First-principles data

Within r2SCAN+rVV10, a film of orthorhombic BaAu2P4(001) on monoclinic Ca3V2O8(11-2) is found to have a shortest distance across of 1.71 Å.

Within dielectric-dependent PBE0, an amorphous Al0.7Sc0.3O1.5/GaN stack (remark: a learned potential made the glass) is found to have a calculated insulator gap of 6.778 eV.

a film of monoclinic TaSb2(001) on cubic AlAs(100) was studied in r2SCAN+rVV10 (remark: this method failed a lab check: work of separation), where its work of separation equals 1.77 J/m².

Within r2SCAN with HSE06 band edges, a ScIn3 contact to GaP(110) (remark: this method failed its lab check) is found to have an electron barrier of 1.21 eV and a hole barrier of 1.03 eV.

Within r2SCAN+rVV10, Pm-3m SmRh(111) on Fm-3m Li2Se(111) (remark: this method failed a lab check: work of separation) is found to have a work of separation of 0.96 J/m².

Within r2SCAN+rVV10 with HSE06 band edges, an orthorhombic GeSe(001)/orthorhombic YF3(010) stack is found to have a valence offset (film less substrate) of 5.55 eV and a conduction offset (film less substrate) of -3.44 eV.

Within r2SCAN, crystalline HfAlC2 in contact with amorphous ZrO2, with 2 O/nm² at the interface (remark: a learned potential made the glass) is found to have a work function of the parted electrode of 4.547 eV and a unrelaxed work of separation of 4.305 J/m².

Within r2SCAN+rVV10, NiAl(110) on BP(110) (zinc blende structure) (remark: this method failed its lab check) is found to have a work of separation of 2.09 J/m², a work of adhesion (at most twice the metal's surface energy) of 2.09 J/m² and a contact angle of 87 degrees.

Within r2SCAN+rVV10, a film of cubic HfN(100) on orthorhombic KAuO2(001) is found to have a shortest distance across of 3.12 Å and an interface dipole of 0.77 eV.

Within r2SCAN+rVV10, a film of hexagonal MoP(10-10) on cubic antiperovskite Ca3PN(110) (remark: this method failed a lab check: work of separation) is found to have a work of separation of 1.24 J/m².

a film of cubic Ir(100) on tetragonal PrOCl(001) was studied in r2SCAN+rVV10, where its shortest distance across equals 2.42 Å and its interface dipole equals 0.97 eV.

Im-3m Na(100) on P4/nmm AcOCl(001) was studied in r2SCAN+rVV10, where its shortest distance across equals 2.80 Å and its interface dipole equals 0.29 eV.

an ErGa3 contact to AlN(000-1) was studied in r2SCAN with HSE06 band edges (remark: this method failed its lab check; 4f levels left out), where its electron barrier equals 2.14 eV and its hole barrier equals 3.47 eV.

Sc on Ga2AsSb(001) was studied in r2SCAN, where its interface energy equals -3.53 J/m².

Within HSE06, a cubic ZnS(110)/tetragonal Si3Ge(112) [diamond structure (110)] stack, coincidence cell 4 (remark: this method missed its lab check) is found to have a valence offset (film less substrate) of -1.99 eV and a conduction offset (film less substrate) of 0.57 eV.

Within r2SCAN+rVV10, a film of trigonal La2O3(0001) on cubic GaAs(111)B is found to have a work of separation of 0.99 J/m², a shortest distance across of 1.81 Å and an interface dipole of -1.01 eV.